compound; symmetry; theory; result
CdAs4(1 0 0) slab; P41212; r²SCAN+rVV10; surface energy 0.67 J/m2
Cu2HgO2; P41212; HSE06; "calculated least direct gap 1.37 eV; density 8.13 g/cm³; energy above competing phases 177 meV/atom"